[GFN1-xTB (tight binding)] cubic titanium carbide, +2% [001] uniaxial strain, lateral dimensions fixed: energy relative to the unstrained structure = 5.437 meV/atom, axial stress under uniaxial loading (tensile positive) = 8.302 GPa
[GGA-PBEsol] NiMnF4 (space group P4/nbm): maximum site-projected spin moment = 4.181 μ_B
[GGA-PBEsol] ScGa3O6 (space group Cm), with the lattice vectors of Ga3AlO6: calculated Eg = 3.06 eV
[SevenNet-l3i5 (machine-learned potential)] Bi2OTeCl2 (space group P-4m2): cell volume per atom = 24.9 A^3/atom
[r2SCAN meta-GGA] NbTa2P3 (space group P-62m): calculated Eg = 0.00 eV
[PBE+D3(BJ)] ordered Cd0.5Hg0.5Se (space group P4/mmm), input structure: Amm2 (No. 38): density of electronic states g(E) within roughly 0.2 eV on either side of the Fermi level = 0.346 states/eV per atom, Fermi velocity averaged over the Fermi surface = 5.708 10⁵ m/s, relative total energy (P4/mmm phase taken as zero) = 0.00 meV/atom
[GGA-PBE] SnAgCoSb (space group Pmn21), with the lattice vectors of CoAgGaSb: density of electronic states g(E) within roughly 0.2 eV on either side of the Fermi level = 0.688 states/eV per atom
[GGA-PBEsol] marcasite FeTe2 (space group Pnnm): heat of formation = -0.26 eV atom⁻¹; vs measured: formation enthalpy -17.3 kcal/mol (ε, 298 K)